O3/a-Al2O3 (7.2 F nm⁻²), 0.90 intact molecules per nm² / r2SCAN+rVV10 (remark: the gap nearly closes, so it's sensitive to the cell and method; one small patch, and a learned potential made the glass; the surface is metastable, as it has a lower form) / net atoms-in-molecules (Bader) charge on the adsorbate: -0.08 e / ΔE_vac on adsorption: -0.46 eV
CH3CH(CH3)OH* on Ru(0001) at an EtCp precoverage of 1.9 nm⁻², 1.59 nm² of surface per periodic cell / rev-vdW-DF2 / net QTAIM charge on the adsorbate: -0.05 e / adsorption-induced work function change: -0.26 eV / highest unscaled harmonic adsorbate frequency ω_max: 3244 cm^-1
adsorbed SiFI2 on the Si-terminated (011) surface of MnP-type RhSi (axis convention b < a < c) / rev-vdW-DF2 (remark: some starts fell apart, so it may be short-lived) / net QTAIM charge on the adsorbate: -0.04 e / work function change upon adsorption at one adsorbate per 1.58 nm²: 0.03 eV / highest unscaled harmonic adsorbate frequency ω_max: 813 cm^-1
SiH3SiHSiH3 adsorbed on Si-terminated ZrSi2(021) (axes c < a < b) / rev-vdW-DF2 / net QTAIM charge on the adsorbate: -0.29 e / work function change upon adsorption at one adsorbate per 0.92 nm²: -0.40 eV / highest unscaled harmonic adsorbate frequency ω_max: 2162 cm^-1